First-principles data

| Crystal | Method | Remark | Result |
|---|---|---|---|
| orthorhombic InBr (010)/orthorhombic SrGd2O4 (001) | r2SCAN+rVV10 with HSE06 band edges | 4f levels left out | hole barrier from InBr into SrGd2O4 2.06 eV; electron barrier from SrGd2O4 into InBr -1.72 eV |
| cubic Ge (110)/tetragonal AlGaAs2 (112) [zincblende (110)], lattice match 2 | r2SCAN+rVV10 | not checked against measurements | hole barrier from Ge into AlGaAs2 0.84 eV; electron barrier from AlGaAs2 into Ge -0.17 eV |
| tetragonal CdZnTe2 (100) [zincblende (110)]/tetragonal InGaSb2 (100) [zincblende (110)] | HSE06 | not checked against measurements | hole barrier from CdZnTe2 into InGaSb2 -0.78 eV; electron barrier from InGaSb2 into CdZnTe2 0.64 eV |
| trigonal SrZn2P2 (0001)/cubic ZrO2 (111) | r2SCAN+rVV10 with HSE06 band edges | - | hole barrier from SrZn2P2 into ZrO2 3.65 eV; electron barrier from ZrO2 into SrZn2P2 0.10 eV |
| cubic BN (110)/cubic GaSb (110) | r2SCAN+rVV10 with HSE06 band edges | - | hole barrier from BN into GaSb -2.90 eV; electron barrier from GaSb into BN 2.27 eV |
| I222 Ag2BaSnSe4(010) on R3m InSe(0001) | r2SCAN+rVV10 with HSE06 band edges | - | hole barrier from Ag2BaSnSe4 into InSe 0.63 eV; electron barrier from InSe into Ag2BaSnSe4 0.38 eV |
| 4H SiC (0001)A/trigonal HfS2 (0001) | r2SCAN+rVV10 with HSE06 band edges | - | hole barrier from SiC into HfS2 -1.29 eV; electron barrier from HfS2 into SiC 0.00 eV |
| rhombohedral MgB9N (0001)/cubic InSb (111)A | r2SCAN+rVV10 with HSE06 band edges | - | hole barrier from MgB9N into InSb -0.66 eV; electron barrier from InSb into MgB9N 1.61 eV |